First-principles data

At the r2SCAN level, Zr4Rh7Si6 (Im-3m) shows a mass density of 8.03 g/cc, a formation energy with respect to competing phases of 7 meV per atom, a cohesive energy E_c of 6.30 eV per atom and a density of states at the Fermi energy of 0.32 per eV per atom. According to r2SCAN, CsIO4 (I41/a) has a mass density of 4.13 g/cc, a formation energy with respect to competing phases of 104 meV per atom and a cohesive energy E_c of 2.97 eV per atom. In experiments on CsIO4 (Pnma), the density is 4.259 g/cm³ (288 K).